Calculated properties

## EtSH adsorbed on bare WC(0001), ending in W, undissociated, 1.14 molecules/nm²
rev-vdW-DF2 results
remark: at best metastable, as a reacted form is lower in r2SCAN+rVV10
shortest interfacial S-W bond, adsorbate S to substrate W: 2.44 Å